When SiH4 adsorbed on bare AlN(10-10) (coverage 1.08 per nm², intact) is calculated with r2SCAN+rVV10 (remark: at best metastable, as a reacted form is lower in r2SCAN+rVV10), the shortest bond from adsorbate H to surface Al is 1.89 Å and the largest change in Si-H bond length on adsorption is 0.038 Å.

We ran rev-vdW-DF2 on atomic H adsorbed on Al/Sc-terminated Al3Sc(111) precovered with 13.8 Al per nm² (1.16 nm² cell) and found that its shortest H–Al bond length between adsorbate and surface is 1.89 Å.